{"formula": "one Cu atom on a substrate-free InSe single layer with an isolated Se vacancy in the uppermost Se plane", "xc": "RPBE on r2SCAN+rVV10 geometries", "remark": "not checked against measurements; a trap on the path costs more to leave; from below, a trap on the path costs more to leave; leaving the opening costs more", "activation energy for passing through the sheet from above, starting from the landing site [eV]": 0.73, "through-sheet diffusion barrier from below, starting at the landing site [eV]": 0.51}
{"formula": "single Al atom on S-deficient freestanding monolayer 1H-NbS2, one S atom removed from the top surface", "xc": "r2SCAN+rVV10 on rev-vdW-DF2 geometries", "remark": "not checked against measurements; noisy, as this method makes the sheet falsely magnetic", "activation energy for passing through the sheet from above, starting from the landing site [eV]": 2.36, "through-sheet diffusion barrier from below, starting at the landing site [eV]": 1.97}
{"formula": "one In atom on free-standing monolayer InSe with one Se vacancy in the upper face", "xc": "HSE06+rVV10 on r2SCAN+rVV10 geometries", "remark": "not checked against measurements", "activation energy for passing through the sheet from above, starting from the landing site [eV]": 1.47, "through-sheet diffusion barrier from below, starting at the landing site [eV]": 1.52}
{"formula": "one Al atom on defect-free freestanding single-layer 1T-TiS2", "xc": "r2SCAN+rVV10", "remark": "not checked against measurements; assumes that the spin changes freely", "Eb for penetration through the sheet, from the landing site [eV]": 2.18, "penetration barrier through the sheet from the most stable site [eV]": 2.20}
{"formula": "single Ta atom on freestanding 1T-SnS2 monolayer with one S vacancy in the top S layer", "xc": "r2SCAN+rVV10", "remark": "not checked against measurements; may not be converged; a trap on the path costs more to leave", "activation energy for passing through the sheet from above, starting from the landing site [eV]": 0.33, "through-sheet diffusion barrier from below, starting at the landing site [eV]": 2.82}
{"formula": "single Hf atom on freestanding 1T-HfS2 monolayer with one S vacancy in the top S layer", "xc": "r2SCAN+rVV10", "remark": "not checked against measurements", "activation energy for passing through the sheet from above, starting from the landing site [eV]": 2.34, "through-sheet diffusion barrier from below, starting at the landing site [eV]": 2.67}
{"formula": "isolated Cs atom on free-standing monolayer 1H-MoS2 containing a tilt grain boundary of misorientation angle 21.8° made of 5- and 7-membered rings with Mo-Mo homoelemental bonds", "xc": "RPBE on r2SCAN+rVV10 geometries", "remark": "not checked against measurements", "Eb for penetration through the sheet, from the landing site [eV]": 8.86}
{"formula": "Ru adatom on free-standing 1L 1H-MoS2 with one top-face S atom exchanged for O", "xc": "RPBE on r2SCAN+rVV10 geometries", "remark": "not checked against measurements; assumes that the spin changes freely", "activation energy for passing through the sheet from above, starting from the landing site [eV]": 3.00, "through-sheet diffusion barrier from below, starting at the landing site [eV]": 3.46}